Computed values

Compound	Symmetry	System	Theory	Net moment [μB per atom]
MgMn4S6	R-3	-	r²SCAN	0.17
MgY4ScFe2	R-3m	on the lattice of MgY4ScOs2	LDA	0.16
Fe6Ge3LuSi3	P-6m2	under uniaxial strain of +1.6% in the [0001] direction	PBE	0.58
B-phase vanadium(IV) oxide	-	biaxially strained by +2% in the (100) plane	HSE06	0.33
Fe3Co2Ni7	P-4m2	-	PW91	1.34
hexagonal H3O3Pr	-	-	PBE	0.29
CoFe4	Fmmm	-	PBEsol	2.19
AlS8V4	F-43m	-	WC	0.33